Task: estimate the r²SCAN+rVV10 result for Ba2Pd2Al (R-3m).
Answer: nearest-neighbour bond length d(Pd–Al) 2.60 angstrom and nearest-neighbour bond length d(Ba–Pd) 3.28 angstrom

Q: What does r²SCAN+rVV10 give for Al2SbSe4 (P4/nnc)?
A: The nearest-neighbour bond length d(Al–Se) is 2.40 angstrom and the nearest-neighbour bond length d(Sb–Se) is 2.90 angstrom.

Q: What does r2SCAN meta-GGA give for LiYAc2S5 (Cmc21)?
A: The nearest-neighbour bond length d(Li–S) is 2.35 angstrom, the nearest-neighbour bond length d(Y–S) is 2.64 angstrom and the nearest-neighbour bond length d(Ac–S) is 2.98 angstrom.

Q: What does r2SCAN meta-GGA give for cubic Rb2ZnSnF6 (Fm-3m, cubic)?
A: The nearest-neighbour bond length d(Zn–F) is 2.04 angstrom, the nearest-neighbour bond length d(Sn–F) is 2.35 angstrom and the nearest-neighbour bond length d(Rb–F) is 3.11 angstrom.

Q: What does r2SCAN meta-GGA give for tetragonal NaHg6Tl (P4/mmm, tetragonal)?
A: The nearest-neighbour bond length d(Na–Hg) is 3.23 angstrom, the first-neighbor distance r(Hg–Hg) is 3.26 angstrom and the nearest-neighbour bond length d(Hg–Tl) is 3.37 angstrom.

Q: What does r²SCAN+rVV10 give for C8H11CdN9O10 (P-1)?
A: The nearest-neighbour bond length d(N–H) is 1.01 angstrom, the nearest-neighbour bond length d(C–H) is 1.08 angstrom, the nearest-neighbour bond length d(O–N) is 1.23 angstrom, the nearest-neighbour bond length d(C–O) is 1.24 angstrom, the first-neighbor distance r(C–C) is 1.37 angstrom and the nearest-neighbour bond length d(Cd–O) is 2.34 angstrom.

Task: estimate the r2SCAN meta-GGA result for cubic LiTaOsSi (F-43m, cubic).
Answer: nearest-neighbour bond length d(Li–Si) 2.62 angstrom, nearest-neighbour bond length d(Li–Ta) 2.62 angstrom and nearest-neighbour bond length d(Ta–Os) 2.62 angstrom

Q: What does r2SCAN meta-GGA give for trigonal TiNi3Al2 (P-3m1, trigonal)?
A: The nearest-neighbour bond length d(Ni–Al) is 2.48 angstrom and the nearest-neighbour bond length d(Ti–Ni) is 2.49 angstrom.

Q: What does r²SCAN+rVV10 give for orthorhombic Tl2AgBaBr5 (Cmc2_1, orthorhombic)?
A: The nearest-neighbour bond length d(Ag–Br) is 2.65 angstrom, the nearest-neighbour bond length d(Tl–Br) is 3.17 angstrom and the nearest-neighbour bond length d(Ba–Br) is 3.25 angstrom.

Q: What does r2SCAN meta-GGA give for tetragonal TlCu2GaS4 (I-42m, tetragonal)?
A: The nearest-neighbour bond length d(Cu–S) is 2.30 angstrom, the nearest-neighbour bond length d(Ga–S) is 2.30 angstrom and the nearest-neighbour bond length d(Tl–S) is 2.58 angstrom.

Q: What does r2SCAN meta-GGA give for tetragonal Sc3PdAl2 (P4/mmm, tetragonal)?
A: The nearest-neighbour bond length d(Sc–Pd) is 2.85 angstrom and the nearest-neighbour bond length d(Sc–Al) is 2.92 angstrom.

Q: What does r²SCAN+rVV10 give for C6H7Cl2N (P-1)?
A: The nearest-neighbour bond length d(H–N) is 1.04 angstrom, the nearest-neighbour bond length d(C–H) is 1.08 angstrom, the first-neighbor distance r(C–C) is 1.37 angstrom, the nearest-neighbour bond length d(C–Cl) is 1.79 angstrom and the nearest-neighbour bond length d(H–Cl) is 2.30 angstrom.

Task: estimate the r2SCAN meta-GGA result for orthorhombic BaAu3Zn2 (Cmcm, orthorhombic).
Answer: nearest-neighbour bond length d(Au–Zn) 2.59 angstrom and nearest-neighbour bond length d(Ba–Au) 3.41 angstrom

Q: What does r2SCAN meta-GGA give for tetragonal SrTa2Nb2O6 (P4/mmm, tetragonal)?
A: The nearest-neighbour bond length d(Ta–O) is 2.03 angstrom, the nearest-neighbour bond length d(Nb–O) is 2.08 angstrom and the nearest-neighbour bond length d(Sr–O) is 2.81 angstrom.

Q: What does r2SCAN meta-GGA give for triclinic PtAu7Zn4 (P-1, triclinic)?
A: The nearest-neighbour bond length d(Au–Zn) is 2.58 angstrom and the nearest-neighbour bond length d(Pt–Zn) is 2.59 angstrom.

Task: estimate the r²SCAN+rVV10 result for monoclinic C13H13ClO5 (C2, monoclinic).
Answer: nearest-neighbour bond length d(H–O) 0.97 angstrom, nearest-neighbour bond length d(C–H) 1.08 angstrom, nearest-neighbour bond length d(C–O) 1.24 angstrom, first-neighbor distance r(C–C) 1.34 angstrom and nearest-neighbour bond length d(C–Cl) 1.82 angstrom